Computed values

PBEsol predicts that the (101) face of PtAu (space group P4/mmm) (9.1 Å thick) has a density of states within about 0.2 eV of the Fermi level of 0.957 states/eV per atom.
PW91 predicts that KRbSn2O3 (space group R-3m) has a hole mass (harmonic mean over directions) of 0.213 m_e.
PBE+D3 gives BiSb3SeTe5 (space group Cm) a calculated gap between filled and empty levels of 0.030 eV.
LDA gives an As dopant on a Si site (AsSi) (site 1 of 7) in GeSi7 (space group Pm) (1 out of 28) (remark: doubtful: it includes the strain energy of another functional's geometry) a substitution energy of 0.48 eV.
GFN1-xTB (tight binding) gives InGaAl2P4 (space group Pm) a volume of 22.7 Å³/atom.
PBEsol predicts that a neutral In vacancy defect (VIn) in CuAu-type CuInSe2 (32-atom supercell) has a mean outward shift of the defect site's first shell of neighbours of -0.199 Å and a largest shift of a host atom of 0.202 Å.
PBE+D4 gives an Al dopant on a Zn site (AlZn) in tetragonal ZnF2 (1 out of 8) (remark: doubtful: it includes the strain energy of another functional's geometry) a substitution energy of -2.56 eV.
PBE gives neutral interstitial N (N_i) in LiBC5 (space group Amm2) (28-atom supercell, elemental reference states) a defect formation energy of 3.29 eV.